Computed values

When Ni5GeSe2 (I4/mmm) is calculated with r²SCAN+rVV10, the mean Bader basin volume (Ni) is 11.0 Å³, the mean Bader basin volume (Ge) is 12.4 Å³ and the mean Bader basin volume (Se) is 23.7 Å³. When Pt<sub>6</sub>PdCa<sub>2</sub>SrB<sub>2</sub> (No. 166) is calculated with r2SCAN, the states at Fermi level with spin-orbit coupling is 0.22 per eV per atom.